fluorinated m-ZrO2(-111) with 18.0 F/nm², reaction Zr(OiPr)2* + 2 F* → Zr vacancy + ZrF2(OiPr)2(g) at a top Zr atom (originally bonded to 6 F; already out on the surface, 6.4 Å from its lattice site), rebuilt surface, 1.33 nm² simulation cell by rev-vdW-DF2//r2SCAN+rVV10 (remark: not checked against measurements; includes a rearrangement of the surface; the last uptake includes an O atom's return to its site; the surface has many rebuilt forms, and lower ones may exist; the surface is metastable, as it has a lower form) => energy required for desorption of the etch product 2.65 eV